Calculated properties

When CdC6O4Cl2·3H2O (C2/c, monoclinic) is calculated with r²SCAN+rVV10, the Vzz at the Cd nucleus is 8.84 ×10²¹ V/m², the asymmetry parameter of the electric field gradient at Cd is 0.13, the Vzz at the Cl nucleus is 35.8 ×10²¹ V/m², the asymmetry parameter of the electric field gradient at Cl is 0.15, the Cl NQCC (absolute value) is 70.8 MHz and the highest NQR transition frequency for Cl is 35.5 MHz.

We ran r2SCAN on AuCaSb (P63/mmc, hexagonal) and found that its Vzz at the Ca nucleus is 0.25 ×10²¹ V/m², its asymmetry parameter of the electric field gradient at Ca is 0.00, its Ca NQCC (absolute value) is 0.247 MHz, its highest NQR transition frequency for Ca is 0.053 MHz, its Vzz at the Sb nucleus is -21.8 ×10²¹ V/m² and its asymmetry parameter of the electric field gradient at Sb is 0.00.